Computed values

Within r2SCAN ΔSCF on r2SCAN+rVV10 geometries, a surface Ni atom (bonded to H and 5 Si, and to Si of the adsorbate; 0.2 Å above the adsorbate-free surface's top heavy atom) beside intact adsorbed SiH3(NiPr2) on clean NiSi(010) (Pnma setting, b the shortest axis) (coverage 0.89 per nm²) (remark: its lab check passed, but had no case like this; the thin slab distorts; the surface is metastable, as it has a lower form; its calibration, in a metal, may not carry over) is found to have a core-level Ni 2p3/2 binding energy (from the Fermi level, calibrated to one measured line) of 853.25 eV.

Within RPBE ΔSCF on r2SCAN+rVV10 geometries, a surface Ni atom (bonded to 6 Al and 4 Ni, and to Cl of the adsorbate; 0.2 Å below the adsorbate-free surface's top heavy atom; one of 2 alike) beside reacted Cl2 (split into 2 × Cl (on Al and Ni)) on bare (110) face of NiAl (coverage 1.08 per nm²) (remark: its lab check passed, but had no case like this; other products may be lower) is found to have a core-level Ni 2p3/2 binding energy (from the Fermi level, calibrated to one measured line) of 852.48 eV and a core-level Ni 2p3/2 binding-energy shift (relative to the substrate's own line) of -0.39 eV.